HSE06 run on a vacancy of B beside O on N's site in free-standing monolayer h-BN (remark: such sites, shapes and spins missed their lab check) finished: dNN(O–B), q = -2 = 1.36 Å, Bader charge of O for the defect in charge state -2 = -1.61 e